DFT results

crystal & space group & case & theory & result \\
\hline
SnCu2Sc2 & Cmmm & (110) surface plane, 11.9 Å film & r2SCAN & mean distance to the nearest neighbour 2.576 Å; distance between the film's outermost nuclei 10.22 Å; shortest distance between two atoms 2.409 Å \\
Zn6Pt3Sr2 & - & (10-10)-oriented film, about 13 Å thick (on the ordered crystal's own axes), with Pd for the outermost Pt & PBEsol & mean distance to the nearest neighbour 2.619 Å; height between the outermost atoms 11.47 Å; distance from a replaced site to the nearest atom of the rest of the film 2.459 Å \\
GaPtMg2Sr & - & (100)-oriented film, about 9 Å thick, with Al for the outermost Ga & PBEsol & mean distance to the nearest neighbour 2.666 Å; height between the outermost atoms 6.844 Å; distance from a replaced site to the nearest atom of the rest of the film 2.381 Å \\
NiSbTe & P213 & (001) surface, 9.4 Å film & r2SCAN & mean distance to the nearest neighbour 2.545 Å; distance between the film's outermost nuclei 7.897 Å; shortest distance between two atoms 2.522 Å \\